Calculated properties

r2SCAN meta-GGA predicts that a neutral B vacancy (VB) (site 3 of 3) in orthorhombic tantalum niobium molybdenum boride Ta2NbMoB4 [No. 38] (supercell of 24 atoms) has a maximum change in position of a host atom of 0.048 Å.
r2SCAN meta-GGA gives the neutral Kr interstitial (Kr_i) in trigonal CaTlSbCl6 [No. 149] (supercell of 27 atoms) a maximum change in position of a host atom of 0.356 Å.